Computed values

Task: estimate the r²SCAN+rVV10 result for K2AgVSe4 [#70].
Answer: crystallographic density Dx 4.10 g cm⁻³, energy relative to competing phases -21 meV/atom and cohesive energy 3.58 eV per atom

Q: What does HSE06 give for I2O5 [C2]?
A: The calculated band gap is 4.20 eV.

Q: What does PBEsol give for Ti2CS [#194]?
A: The intrinsic resistivity at 300 K is 14.9 μΩ-cm.
Measurements on it find a resistivity of 52 μΩ cm (MAX phase, 300 K, residual resistivity ratio 2.3).

Q: What does PBE give for ScNi2Si2 [#139]?
A: The average volume per atom is 14.0 Å³ per atom.